According to DFT (PBEsol), InRuZrMg(1 1 0) (P4mm, #99) (t<sub>film</sub> = 6.9 Å) has a mean nearest-neighbor separation of 2.753 Å, a slab thickness between the outermost nuclei of 5.032 Å and a minimum distance between any two atoms of 2.537 Å.

At the DFT (PBE) level, B2 RhMg(1 1 0) (t<sub>film</sub> = 11.0 Å) shows a mean nearest-neighbor separation of 2.674 Å, a slab thickness between the outermost nuclei of 8.939 Å and a minimum distance between any two atoms of 2.635 Å.

According to DFT (PBE), a (010) film of PtZnGa8 (about 12 Å thick (on the ordered crystal's own axes), with Al for the outermost Ga) has a mean nearest-neighbor separation of 2.536 Å, a vertical height h between the lowest and highest atoms of 8.561 Å and a distance from a substituent to the closest unsubstituted atom of the slab of 2.504 Å.

At the DFT (PBEsol) level, Zn<sub>5</sub>S<sub>2</sub>Se<sub>2</sub>Te(0 1 0) (Imm2, #44) (t<sub>film</sub> = 8.0 Å) shows a mean nearest-neighbor separation of 2.358 Å, a slab thickness between the outermost nuclei of 6.867 Å and a minimum distance between any two atoms of 2.259 Å.

At the DFT (PBEsol) level, a (110) thin film of CdSr (approximately 11 Å thick, with Ca on the outermost Sr sites) shows a mean nearest-neighbor separation of 3.246 Å, a vertical height h between the lowest and highest atoms of 8.160 Å and a distance from a substituent to the closest unsubstituted atom of the slab of 3.191 Å.

At the DFT (PBEsol) level, Ru<sub>2</sub>B<sub>3</sub>(10-10) (P6<sub>3</sub>/mmc, #194) (t<sub>film</sub> = 7.5 Å) shows a mean nearest-neighbor separation of 1.992 Å, a slab thickness between the outermost nuclei of 5.656 Å and a minimum distance between any two atoms of 1.752 Å.

According to DFT (PBEsol), the (1 1 0) surface plane of thortveitite (scandium disilicate) (C2/m, #12) (t<sub>film</sub> = 15.2 Å) has a mean nearest-neighbor separation of 1.709 Å, a slab thickness between the outermost nuclei of 14.31 Å and a minimum distance between any two atoms of 1.615 Å.

At the DFT (r2SCAN) level, the (001) surface of β-MoB (Cmcm) (10.7 Å film) shows a mean nearest-neighbor separation of 2.050 Å, a slab thickness between the outermost nuclei of 9.175 Å and a minimum distance between any two atoms of 1.789 Å.

At the DFT (PBEsol) level, Mo<sub>3</sub>W(0 1 0) (Immm, #71) (t<sub>film</sub> = 4.4 Å) shows a mean nearest-neighbor separation of 2.556 Å, a slab thickness between the outermost nuclei of 2.054 Å and a minimum distance between any two atoms of 2.554 Å.

According to DFT (PBEsol), a free-standing 2D crystal of Sn<sub>3</sub>GeC<sub>4</sub> has a mean nearest-neighbor separation of 1.958 Å, a vertical height h between the lowest and highest atoms of 0.000 Å, a lattice constant a of 6.955 Å, a mean nearest-neighbour (NN) distance of germanium for a coordination number of 3 of 1.902 Å and a mean nearest-neighbour (NN) distance of tin for a coordination number of 3 of 2.045 Å.

According to DFT (PBEsol), ReSTe(0 0 1) (F-43m, #216) (t<sub>film</sub> = 10.0 Å) has a mean nearest-neighbor separation of 2.454 Å, a slab thickness between the outermost nuclei of 8.113 Å and a minimum distance between any two atoms of 2.276 Å.

According to DFT (PBEsol), a free-standing 2D crystal of CdSbO<sub>3</sub> has a mean nearest-neighbor separation of 2.003 Å, a vertical height h between the lowest and highest atoms of 2.975 Å, a lattice constant a of 5.570 Å and a mean nearest-neighbour (NN) distance of antimony for a coordination number of 3 of 1.914 Å.

At the DFT (PBEsol) level, a (11-20) thin film of AlSrGe (thickness ≈ 11 Å, indices referred to the ordered cell, Cu substituted for the outermost Al) shows a mean nearest-neighbor separation of 2.650 Å, a vertical height h between the lowest and highest atoms of 8.859 Å and a distance from a substituent to the closest unsubstituted atom of the slab of 2.325 Å.

At the rev-vdW-DF2 level, a free-standing 2D crystal of SnGeSeTe (P2<sub>1</sub>/m, #11) (2L) shows a mean nearest-neighbor separation of 2.716 Å, a vertical height h between the lowest and highest atoms of 8.830 Å and an average spacing between neighboring layers of 5.970 Å.

According to DFT (PBEsol), the (11-20) surface of InAlP2 (P3m1) (4.0 Å film) has a mean nearest-neighbor separation of 2.353 Å, a slab thickness between the outermost nuclei of 2.606 Å and a minimum distance between any two atoms of 2.308 Å.

At the DFT (PBEsol) level, a free-standing 2D crystal of ZrTi<sub>2</sub>HfSe<sub>7</sub>Te shows a mean nearest-neighbor separation of 2.587 Å, a vertical height h between the lowest and highest atoms of 3.510 Å, a lattice constant a of 3.591 Å, a unit cell dimension b of 12.59 Å, a mean nearest-neighbour (NN) distance of hafnium for a coordination number of 6 of 2.639 Å and a mean nearest-neighbour (NN) distance of titanium for a coordination number of 6 of 2.579 Å.

At the DFT (PBEsol) level, the (10-11) surface of Ta2VN3 (P-62m) (4.8 Å film) shows a mean nearest-neighbor separation of 1.948 Å, a slab thickness between the outermost nuclei of 4.034 Å and a minimum distance between any two atoms of 1.895 Å.

According to DFT (PBEsol), the (100) surface of MnFeNi (I4mm) (6.1 Å film) (remark: doubtful) has a mean nearest-neighbor separation of 2.392 Å, a slab thickness between the outermost nuclei of 4.832 Å and a minimum distance between any two atoms of 2.297 Å.

At the DFT (PBE) level, InScN<sub>2</sub>(11-20) (R-3m, #166) (t<sub>film</sub> = 6.6 Å) shows a mean nearest-neighbor separation of 2.134 Å, a slab thickness between the outermost nuclei of 4.800 Å and a minimum distance between any two atoms of 2.076 Å.

At the DFT (PBE) level, AuCu3-type Ga<sub>3</sub>Lu(1 1 1) (t<sub>film</sub> = 9.8 Å) shows a mean nearest-neighbor separation of 2.915 Å, a slab thickness between the outermost nuclei of 7.625 Å and a minimum distance between any two atoms of 2.877 Å.

According to DFT (PBE), cubic cadmium sulfide(1 1 0) (F-43m, #216) (t<sub>film</sub> = 6.2 Å) has a mean nearest-neighbor separation of 2.502 Å, a slab thickness between the outermost nuclei of 4.437 Å and a minimum distance between any two atoms of 2.476 Å.

According to DFT (PBE), MoTiSi<sub>2</sub>(1 0 0) (Pmn2<sub>1</sub>, #31) (t<sub>film</sub> = 5.9 Å) has a mean nearest-neighbor separation of 2.456 Å, a slab thickness between the outermost nuclei of 4.155 Å and a minimum distance between any two atoms of 2.417 Å.

According to DFT-LDA, AgCo(11-20) (P-6m2, #187) (t<sub>film</sub> = 7.9 Å) has a mean nearest-neighbor separation of 2.399 Å, a slab thickness between the outermost nuclei of 6.997 Å and a minimum distance between any two atoms of 2.194 Å.

According to DFT (PBE), In<sub>2</sub>PAs(11-20) (R3m, #160) (t<sub>film</sub> = 4.3 Å) has a mean nearest-neighbor separation of 2.549 Å, a slab thickness between the outermost nuclei of 2.834 Å and a minimum distance between any two atoms of 2.513 Å.

According to PBE+D3(BJ), a 2D sheet of monoclinic YTaSe₆ (Pm) (1 layer thick) has a mean nearest-neighbor separation of 2.597 Å, a vertical height h between the lowest and highest atoms of 6.825 Å, a lattice constant a of 3.608 Å and a unit cell dimension b of 5.270 Å.

At the DFT (PBE) level, WTaGe<sub>2</sub>Si<sub>2</sub>(1 0 0) (C2/m, #12) (t<sub>film</sub> = 12.3 Å) shows a mean nearest-neighbor separation of 2.643 Å, a slab thickness between the outermost nuclei of 11.01 Å and a minimum distance between any two atoms of 2.548 Å.

According to DFT (PBE), the (110) surface of RuCoGaAl (P4mm) (4.2 Å film) has a mean nearest-neighbor separation of 2.465 Å, a slab thickness between the outermost nuclei of 2.445 Å and a minimum distance between any two atoms of 2.417 Å.

At the DFT (PBEsol) level, the (1 1 0) surface plane of tantalum tetratelluride (TaTe<sub>4</sub>) (P4/mcc, #124) (t<sub>film</sub> = 18.4 Å) shows a mean nearest-neighbor separation of 2.837 Å, a slab thickness between the outermost nuclei of 17.77 Å and a minimum distance between any two atoms of 2.771 Å.

According to DFT (PBE), SnZrSe<sub>4</sub>(1 1 0) (Imma, #74) (t<sub>film</sub> = 5.4 Å) has a mean nearest-neighbor separation of 2.561 Å, a slab thickness between the outermost nuclei of 3.817 Å and a minimum distance between any two atoms of 2.521 Å.

According to DFT-LDA, the (11-20) surface of ScGaN2 (R-3m) (6.2 Å film) has a mean nearest-neighbor separation of 1.971 Å, a slab thickness between the outermost nuclei of 4.664 Å and a minimum distance between any two atoms of 1.920 Å.

At the DFT (PBEsol) level, TiZrSi<sub>2</sub>(0 1 0) (Pmn2<sub>1</sub>, #31) (t<sub>film</sub> = 6.7 Å) shows a mean nearest-neighbor separation of 2.480 Å, a slab thickness between the outermost nuclei of 5.148 Å and a minimum distance between any two atoms of 2.398 Å.

According to DFT (PBEsol), beta-diniobium nitride(10-10) (t<sub>film</sub> = 4.6 Å) has a mean nearest-neighbor separation of 2.046 Å, a slab thickness between the outermost nuclei of 2.919 Å and a minimum distance between any two atoms of 2.009 Å.